First-principles data

Formula & Symmetry & System & Functional & Remark & Result \\
\hline
baddeleyite-type hafnium(IV) oxide & - & Si–Si defect pair (Si$_{Hf}$–Si$_{Hf}$), spin magnetic moments of 0 and 1 μB in charge states 0 and -1, respectively & HSE06 hybrid DFT & one charge is never the lowest (negative U); such energies were too low in their lab check & vertical optical transition energy for electron ionization at q = -1 3.31 eV \\
amorphous SiO$_2$ with 1.4 free OH groups per nm² & - & one impact of a neutral 50 eV Ar atom, at 75° polar incidence onto a 0 K slab, trajectory passing 1.09 Å from O 0.7 Å below the top and 0.87 Å from Si 1.7 Å below the top, depths measured from the host's highest atom, positive downward, negative above & r²SCAN molecular dynamics & one trajectory, not a mean; a learned potential made the glass & distance from the impinging particle to its closest neighbor after 25.9 fs of simulation time 3.07 Å; distance from the impinging particle to its closest neighbor after 30.1 fs of simulation time 2.83 Å; distance from the impinging particle to its closest neighbor after 55.2 fs of simulation time 3.30 Å; distance from the impinging particle to its closest neighbor after 80.3 fs of simulation time 2.68 Å; distance from the impinging particle to its closest neighbor after 102.3 fs of simulation time 1.50 Å; distance from the impinging particle to its closest neighbor after 139 fs of simulation time 3.63 Å \\
alpha-Al2O3 & R-3c & interstitial Cu, net spin 2 μB at charge +3 and 1 μB at charge +2 & HISS & such values missed their lab check & free-to-bound emission linewidth at 0 K (electron capture in charge state +3) 0.76 eV \\